DFT results

GGA-PBE gives ordered Sn0.2Ge0.8S in I4/mmm (on the lattice of SnGe4Se5) an average nearest-neighbor distance of 2.529 Å and an average distance from the S site to its 6 nearest neighbors of 2.882 Å.

GGA-PBEsol predicts that AsGaSb2N4 in Pm (on the lattice of AsGaAl2N4) has an average nearest-neighbor distance of 1.882 Å and an average distance from the Sb site to its 4 nearest neighbors of 2.093 Å.

GGA-PBE predicts that Ti2O3 in R-3c (on the lattice of V2O3) has an average nearest-neighbor distance of 1.964 Å and an average distance from the Ti site to its 6 nearest neighbors of 2.002 Å.

GGA-PBE predicts that Be12Fe in I4/mmm (on the lattice of Be12Ti) has an average nearest-neighbor distance of 2.177 Å and an average distance from the Fe site to its 20 nearest neighbors of 2.662 Å.